When Se₄TiW (P2/m, #10) is calculated with DFT-LDA, the DOS within ~0.2 eV of E_F is 0.584 states/eV per atom.
We ran BEEF-vdW on Au₃CuEu₂Pb₄ (C222, #21) and found that its DOS within ~0.2 eV of E_F is 0.535 states/eV per atom, its spin polarization near E_F is 35.77 % and its highest spin moment of any atom is 6.661 Bohr magnetons.